formula  space group  system  theory  remark  result
Cu3Al (001) surface  I4/mmm  terminated by 2 Cu, with CuAl beneath  r2SCAN  -  work function 4.34 eV
SrMg4Ag2 (110) surface  P42/mnm  terminated by 2 Mg, with Mg2Ag beneath  r2SCAN  -  work function 3.35 eV
A-type lanthanum(III) oxide  -  Sr_{La}-Sr_{La} complex  HSE06  the host may rearrange around Sr_La–Sr_La(0)  metastable transition level above valence band (0/-1) 1.70 eV; metastable transition level below conduction band (0/-1) 3.61 eV
γ-trigermanium tetranitride  -  V_{Ge}, site 16d at 0.5 0.5 0.5  r²SCAN with HSE06 band edges  -  transition level above valence band (+4/+3) 0.40 eV; transition level below conduction band (+4/+3) 3.04 eV; transition level above valence band (+3/+2) 0.89 eV; transition level below conduction band (+3/+2) 2.55 eV; transition level above valence band (+2/+1) 1.03 eV; transition level below conduction band (+2/+1) 2.41 eV
chalcopyrite cadmium germanium diphosphide  I-42d  V_{Cd}  r²SCAN with HSE06 band edges  -  unpaired electrons (charge +2) 0.00; unpaired electrons (charge +1) 1; unpaired electrons (charge 0) 0.00; unpaired electrons (charge -2) 0.00
Sr2Bi2O7  Imma  H_{i}, in equilibrium with the phases into which the crystal would decompose  r²SCAN with HSE06 band edges  -  formation energy with Fermi level at valence band top (charge +1) -1.40 eV; formation energy with Fermi level at valence band top (charge 0) 0.25 eV
Ti6In2O (100) surface  C2/m  TiIn-terminated, with 2 Ti beneath  r2SCAN  -  outer atoms move out from slab middle (Ti) -0.09 Å; outer atoms move out from slab middle (In) 0.02 Å
CaAgF3 (001) surface  Pnma  terminated by 2 F, with F beneath, from the bulk band edges  HSE06  -  ionization potential 7.25 eV